First-principles data

DFT (r2SCAN) predicts that monoclinic Mn$_2$Fe$_3$Al$_3$ (C2/m) has a density of 5.84 g/cm³, an energy above competing phases of 52 meV/atom and a states at Fermi level of 0.50 per eV per atom.
DFT (r2SCAN) gives rhombohedral LiNb$_6$C$_5$O$_2$ (R$\bar{3}$m) a density of 7.11 g/cm³, a cohesive energy of 7.14 eV/atom and a states at Fermi level of 0.25 per eV per atom.
DFT (r2SCAN) gives hexagonal VOs$_3$B$_4$ (P$\bar{6}$m2) a density of 13.52 g/cm³, an energy above competing phases of 170 meV/atom, a cohesive energy of 6.94 eV/atom and a states at Fermi level of 0.36 per eV per atom.
r²SCAN+rVV10 gives cubic Ba$_4$Pt$_3$Si$_{16}$P$_4$ (P$\bar{4}$3n) a density of 5.23 g/cm³, an energy above competing phases of 82 meV/atom and a cohesive energy of 4.89 eV/atom.